Formula, Case, Theory, Remark, Result
Pca2_1 Hf₀.₅Zr₀.₅O₂ (100) slab in vacuum (6 cation layers), "polar axis c, Hf and Zr in alternate planes, 1×2 cell, bare, doped with 1 La for Hf and 1 F for O per 51 Å² cell, dopants in the second cation layer at the face with the lower vacuum level before doping", LDA on r2SCAN+rVV10 geometries, not checked against measurements, "La doping energy relative to hexagonal La₂O₃ and HF as reactants and monoclinic HfO₂ and H₂O as products -1.162 eV per La; doping-induced shift in the vacuum-level offset (high-E_vac side minus low-E_vac side, as assigned before doping) -0.53 eV"
a free-standing (111) film of 6 cation layers cut from polar orthorhombic (Pca21) ZrO2, "polar axis c, 1×2 cell, with 2 × (OH⁻ added on the positive face and H⁺ added on the negative face), doped with 2 La for Zr and 1 O vacancy per 92 Å² cell, dopants in the outermost cation layer at the polarization's negative face", r2SCAN+rVV10, not checked against measurements; includes a lasting rearrangement of the host, "ΔE_sol(La) (hex. La₂O₃ in, monoclinic ZrO₂ out) -0.986 eV per La"